Simulation summary

formula; case; theory; remark; result
glassy MgAl2O4; reaction Mg-O + H2O → Mg-OH + H-O of one molecule with one Mg-O bond, at one 2.14 Å bond picked for a low product, with the attacked Mg bonded to 5 O, and the leaving O to 2 Al and 2 Mg at angles of 106°, 116° and 130° to the bond; transition-state theory on r2SCAN+rVV10; "not checked against measurements; a learned potential made the glass; other bonds change too; may be several orders of magnitude too high; the search is unsure in glasses with a metal; no tunnelling or back reaction"; log10 of the rate constant in s⁻¹ (once the molecule is beside the bond, 25 °C) 5.2
outward C diffusion at Ir(111); 1.7 C/nm², most stable site at 2.15–4.3 Å depth → most stable site at depth ≤ 2.15 Å; rev-vdW-DF2 + harmonic transition-state theory; -; "log10 of the rate constant in s⁻¹ (200 °C) -12.0; log10 of the rate constant in s⁻¹ (300 °C) -7.6; log10 of the rate constant in s⁻¹ (400 °C) -4.6"
outward B diffusion at Rh(111); 1.8 B/nm², most stable site at 2.15–4.3 Å depth → most stable site at depth ≤ 2.15 Å; RPBE + harmonic transition-state theory on rescaled rev-vdW-DF2 geometries and vibrations; not checked against measurements; "log10 of the rate constant in s⁻¹ (200 °C) -12.7; log10 of the rate constant in s⁻¹ (300 °C) -8.2; log10 of the rate constant in s⁻¹ (400 °C) -5.0"